{"formula": "ordered Mg0.5Cd0.25Hg0.25Se", "sg": "Cm", "xc": "HSE06", "average electron effective mass [m_0]": 0.15}